Computed values

Within r²SCAN, zinc-blende BP [F-43m] (-2.4% (001) biaxial strain) is found to have a me* of 0.31 mₑ. As measured, unstrained BP (zincblende, F-43m) has an electron mass of 0.67 m_e (300 K). Within mBJ, GaAlP2 [P-4m2] (remark: doubtful) is found to have a me* of 0.48 mₑ. Within r2SCAN+D3(BJ), K3CsH4 [Pm-3m] is found to have a me* of 0.53 mₑ. MgAl2O4 spinel [Fd-3m] was studied in GGA-PBEsol, where its me* equals 0.37 mₑ. Within GGA-PBEsol, α-LiFeO2-type InLiO2 is found to have a me* of 0.29 mₑ. 6H-SiC [P63mc] (+3% uniaxial strain along [0001], other dimensions held) was studied in PBE+D3(BJ), where its me* equals 0.67 mₑ. When unstrained SiC (6H, P63mc) is measured, the electron mass is 0.69 m_e. ZnSiN2 [P3m1] (biaxially strained by +2% in the (0001) plane, cell otherwise fixed) was studied in PBE+D3(BJ), where its me* equals 0.25 mₑ. AgBaSF [P4/nmm] was studied in LDA+U, where its me* equals 0.35 mₑ. Within LDA, Cu3In2GaO6 [C2/m] is found to have a me* of 0.48 mₑ. ZrLi2N2 [P-3m1] (-1.6% (0001) biaxial strain) was studied in r²SCAN, where its me* equals 0.69 mₑ. WMoSr2O8 [I-4] was studied in r²SCAN (remark: doubtful), where its me* equals 3.40 mₑ. AlBNP [P3m1] (uniaxial strain ∥ [11-20]: -1%) was studied in LDA, where its me* equals 0.42 mₑ. CdGeN2 [R-3m] was studied in GLLB-SC, where its me* equals 0.12 mₑ. ZB GaAs (-4.5% (111) biaxial strain) was studied in WC, where its me* equals 0.04 mₑ. In the lab, unstrained GaAs (zincblende, F-43m) shows an electron mass of 0.07 m_e. Within LDA, Li2NaP [Fm-3m] is found to have a me* of 0.30 mₑ. AlNbO4 [C2/c] was studied in LDA, where its me* equals 3.50 mₑ. Within LDA, ZrCoAs [F-43m] is found to have a me* of 2.31 mₑ. bromellite (BeO) (P = 12 GPa) was studied in WC, where its me* equals 0.58 mₑ. ceria (CeO2) [Fm-3m] (+2.25% biaxial strain in the (001) plane, other dimensions held) was studied in r²SCAN (remark: doubtful), where its me* equals 3.57 mₑ. hexagonal K3Sb was studied in GGA-PBEsol, where its me* equals 0.11 mₑ. PbCdSe2 [P-4m2] was studied in GGA-PBEsol, where its me* equals 0.29 mₑ. Within LAK, zinc-blende CdTe [F-43m] (P = 1.5 GPa) is found to have a me* of 0.10 mₑ. When CdTe (F-43m) at ambient pressure is measured, the electron mass is 0.1 m_e (298 K). Al3InAs4 [R3m] was studied in rSCAN, where its me* equals 0.32 mₑ. Within GGA-PBEsol, Ca3NSb [Pm-3m] (ε = +1.6% along [001], all other strain components zero) is found to have a me* of 0.15 mₑ.